| formula | space group | theory | theoretical lowest direct bandgap [eV] |
|---|---|---|---|
| Cd5HgS6 | P3m1 | hybrid DFT (HSE06) | 1.636 |